Simulation summary

Task: estimate the HSE06 (partly with r2SCAN force constants) + T-matrix and Boltzmann transport result for a Cr<sub>C</sub> center in 4H-carborundum (P6<sub>3</sub>mc) (1 × 10²⁰ cm⁻³ neutral defects at C k sites of the 4H polytype, 2 unpaired electrons each, off-site Cr after relaxation (similar to a vacancy–interstitial pair), isotropic average) (remark: the same calculation in r2SCAN missed its lab check; leaves out scattering by the defect's spin or reorientation; from a small supercell, whose images affect the defect strongly).
Answer: lattice thermal conductivity at 300 K with a boundary scattering length of 20 nm 21.7 W/m·K, lattice thermal conductivity at 300 K with a boundary scattering length of 100 nm 40.3 W/m·K and lattice thermal conductivity at 300 K with a boundary scattering length of 1000 nm 68.8 W/m·K

Q: What does PBEsol (partly with r2SCAN force constants) + T-matrix and Boltzmann transport give for In-site vanadium in IGZO (ZnInGaO<sub>4</sub>) (R3m) (modeled as ordered, q = +2 defects at 1E20/cm³, no phonon scattering by electrons or holes) (remark: the same calculation in r2SCAN missed its lab check on dopants that give free carriers; the defect's scattering is probably a little low; the change in the bonds probably reaches beyond the atoms calculated; the real, disordered material conducts heat much less well)?
A: The lattice contribution to the thermal conductivity in the c direction at 300 K is 13.3 W/m·K.

Q: What does HSE06 (partly with r2SCAN force constants) + T-matrix and Boltzmann transport give for a S<sub>Ge</sub> center in diamond-cubic germanium (q = +2, n<sub>def</sub> = 1 × 10²⁰ cm⁻³, no scattering by free carriers) (remark: the same calculation in r2SCAN missed its lab check on dopants that give free carriers; from a small supercell, whose images affect the defect strongly)?
A: The lattice thermal conductivity at 300 K with a boundary scattering length of 20 nm is 7.48 W/m·K, the lattice thermal conductivity at 300 K with a boundary scattering length of 100 nm is 15.4 W/m·K and the lattice thermal conductivity at 300 K with a boundary scattering length of 1000 nm is 27.9 W/m·K.

Q: What does HSE06 (partly with r2SCAN force constants) + T-matrix and Boltzmann transport give for As on O's site in monoclinic ZrO2 (P21/c) (threefold O site, charge +5, As relaxed off the site, like an interstitial beside a vacancy, no free-carrier scattering, 1e20 defects/cm³, averaged over directions) (remark: the same calculation in r2SCAN missed its lab check on dopants that give free carriers; the defect's scattering is probably a little low; the host's anharmonic force constants fit less well than usual)?
A: The lattice thermal conductivity κ<sub>L</sub> at 300 K including only the force-constant perturbation of the defect is 7.26 W/m·K.

Q: What does PBEsol (partly with r2SCAN force constants) + T-matrix and Boltzmann transport give for Co on Si's site in zinc-blende GeSi (F-43m) (ordered model, neutral, 1 unpaired electron, 1e20 defects/cm³) (remark: the same calculation in r2SCAN missed its lab check; leaves out scattering by the defect's spin or reorientation; rough, as its electronic state depends on the k-points; the real, disordered material conducts heat much less well)?
A: The κ<sub>L</sub> (300 K, defect mass perturbation only) is 90.9 W/m·K and the lattice thermal conductivity κ<sub>L</sub> at 300 K including only the force-constant perturbation of the defect is 32.2 W/m·K.

Task: estimate the HSE06 (partly with r2SCAN force constants) + T-matrix and Boltzmann transport result for a Ta<sub>i</sub> center in diamond cubic elemental silicon (Fd-3m) (net charge: +2, unpaired electrons: 3, free-carrier scattering omitted) (remark: the same calculation in r2SCAN missed its lab check on dopants that give free carriers; leaves out scattering by the defect's spin or reorientation).
Answer: lattice thermal conductivity at 300 K for a defect concentration of 1 × 10¹⁷ cm⁻³ 172 W/m·K, lattice thermal conductivity at 300 K for a defect concentration of 1 × 10¹⁸ cm⁻³ 162 W/m·K, lattice thermal conductivity at 300 K for a defect concentration of 1 × 10¹⁹ cm⁻³ 118 W/m·K and phononic thermal conductivity at 300 K with 1 × 10²⁰ defects per cubic centimeter 49.9 W/m·K

Q: What does r2SCAN + T-matrix and Boltzmann transport give for a Cl<sub>i</sub> center in cubic boron monoarsenide (charge state +1, free-carrier scattering neglected) (remark: this method missed its lab check on dopants that give free carriers; rough, as an atom is too loosely held to be harmonic)?
A: The lattice thermal conductivity at 300 K for a defect concentration of 1 × 10¹⁷ cm⁻³ is 1420 W/m·K, the lattice thermal conductivity at 300 K for a defect concentration of 1 × 10¹⁸ cm⁻³ is 1200 W/m·K, the lattice thermal conductivity at 300 K for a defect concentration of 1 × 10¹⁹ cm⁻³ is 544 W/m·K, the phononic thermal conductivity at 300 K with 1 × 10²⁰ defects per cubic centimeter is 148 W/m·K and the lattice thermal conductivity κ<sub>L</sub> (300 K, 1e21 defects/cm³) is 53.7 W/m·K.

Task: estimate the PBEsol (partly with r2SCAN force constants) + T-matrix and Boltzmann transport result for a Pd<sub>Ga</sub> center in wurtzite gallium mononitride (neutral defect with 3 unpaired electrons, concentration 1 × 10²⁰ cm⁻³) (remark: the same calculation in r2SCAN missed its lab check; leaves out scattering by the defect's spin or reorientation).
Answer: lattice thermal conductivity perpendicular to the c axis at 300 K 116 W/m·K and lattice contribution to the thermal conductivity in the c direction at 300 K 115 W/m·K

Q: What does HSE06 (partly with r2SCAN force constants) + T-matrix and Boltzmann transport give for a Sc<sub>In</sub> center in cubic diindium trioxide (indium site of C2 point symmetry, charge q = +2, scattering from mobile carriers omitted, [defect] = 1 × 10²⁶ m⁻³) (remark: the same calculation in r2SCAN missed its lab check on dopants that give free carriers; the defect's scattering is probably a little low)?
A: The lattice thermal conductivity at 300 K with a boundary scattering length of 20 nm is 3.39 W/m·K, the lattice thermal conductivity at 300 K with a boundary scattering length of 100 nm is 5.48 W/m·K and the lattice thermal conductivity at 300 K with a boundary scattering length of 1000 nm is 9.11 W/m·K.

Q: What does HSE06 (partly with r2SCAN force constants) + T-matrix and Boltzmann transport give for V on Zn's site in wurtzite ZnO (P63mc) (charge +1, 2 unpaired electrons, no free-carrier scattering, averaged over directions) (remark: the same calculation in r2SCAN missed its lab check on dopants that give free carriers; the defect's scattering is probably a little low; leaves out scattering by the defect's spin or reorientation)?
A: The lattice thermal conductivity at 300 K for a defect concentration of 1 × 10¹⁷ cm⁻³ is 54.1 W/m·K, the lattice thermal conductivity at 300 K for a defect concentration of 1 × 10¹⁸ cm⁻³ is 54.1 W/m·K, the lattice thermal conductivity at 300 K for a defect concentration of 1 × 10¹⁹ cm⁻³ is 53.6 W/m·K, the phononic thermal conductivity at 300 K with 1 × 10²⁰ defects per cubic centimeter is 49.6 W/m·K and the lattice thermal conductivity κ<sub>L</sub> (300 K, 1e21 defects/cm³) is 33.3 W/m·K.

Q: What does PBEsol (partly with r2SCAN force constants) + T-matrix and Boltzmann transport give for a C<sub>i</sub> center in sapphire (aluminum(III) oxide) (q = -2, n<sub>def</sub> = 1 × 10²⁰ cm⁻³, no scattering by free carriers) (remark: the same calculation in r2SCAN missed its lab check on dopants that give free carriers; the defect's scattering is probably a little low)?
A: The lattice thermal conductivity perpendicular to the c axis at 300 K is 25.5 W/m·K and the lattice contribution to the thermal conductivity in the c direction at 300 K is 25.8 W/m·K.

Q: What does PBEsol (partly with r2SCAN force constants) + T-matrix and Boltzmann transport give for an Au<sub>Al</sub> center in w-aluminium nitride (neutral defect with 2 unpaired electrons, concentration 1 × 10²⁰ cm⁻³, directionally averaged) (remark: the same calculation in r2SCAN missed its lab check; leaves out scattering by the defect's spin or reorientation; rough, as its electronic state depends on the k-points; sensitive to a small gap between the defect's levels)?
A: The κ<sub>L</sub> (300 K, defect mass perturbation only) is 111 W/m·K and the lattice thermal conductivity κ<sub>L</sub> at 300 K including only the force-constant perturbation of the defect is 98.3 W/m·K.